DFT results

r2SCAN+rVV10 run on monoclinic C7H7NO2Se4 (P21/c) finished: hole mass (harmonic mean over directions) = 2.601 m_e